{"compound": "CaZnP", "space_group": "C2/m, #12", "system": "+3% uniaxial deformation along [010]", "method": "DFT-LDA", "energy relative to the unstrained cell [meV/atom]": 3.838, "uniaxial stress, positive in tension [GPa]": 2.065}
{"compound": "ordered In₂.₅Ga₀.₅S₄", "space_group": "I-4, #82", "system": "4 GPa", "method": "PET-OMAD-S (machine-learned potential)", "volume [Å³ per atom]": 21.3}
{"compound": "Ba₂Bi₂O₅", "space_group": "Ima2, #46", "method": "HSEsol+SOC", "computed smallest direct gap [eV]": 0.786}
{"compound": "BaPd₂Sn₂", "space_group": "C2/m, #12", "method": "HSE", "formation energy [eV per atom]": -0.83}